Calculations on face-centered cubic Cu(100) with a commensurate 1×1 adlayer of atomic oxygen (one atom per cell) (primitive surface cell) with r²SCAN (remark: the layer's order was imposed) yield a mean Cu-O bond length between added atoms and the substrate of 1.85 Å.